Simulation summary

Compound & Symmetry & System & Method & Remark & Quadrupole coupling eQVzz/h of ¹⁴N [MHz] & Net spin on the atom (in its Voronoi cell) [electrons] \\
\hline
beta-Si3N4 & P63/m & P-vacancy pair (PSi–VN), charge +1, spin 1/2, on the N site with 3 Si at a mean 1.74 Å, about C1 symmetry, nucleus: N with 1 P at 1.68 Å and 2 Si at 1.76 to 1.77 Å, 1.68 Å from the atom with the most spin & r2SCAN on HSE06 geometries & this charge is never the stable one & -2.82 & 0.073 \\